Calculated properties

r2SCAN+rVV10 run on monoclinic O2Rb9 (P21/m, No. 11) finished: N(EF) = 0.35 per eV per atom
r²SCAN run on orthorhombic Ge2IrPd (Pmc21, No. 26) finished: N(EF) = 0.16 per eV per atom